ZrPO3N (space group C2/m) / r2SCAN+D4 / volume per atom 10.8 Å³/atom